{"compound": "Ta2V3Mn", "space_group": "R-3m", "system": "(0001) surface, no spin", "method": "GGA-PBEsol", "surface energy γ [J m⁻²]": 3.55}
{"compound": "Li2Pd3Cu3", "space_group": "Pmmm", "method": "r²SCAN", "bulk modulus B [GPa]": 125}